{"compound": "interstitial H at the Σ3 (111)[1-10] symmetric tilt grain boundary in diamond-cubic Si", "system": "charge 0, one solute atom per 1.16 nm²", "method": "r2SCAN", "remark": "not checked against measurements", "solute binding energy at the most stable site relative to an interstitial site in bulk Si, negative if bound [eV]": -0.04}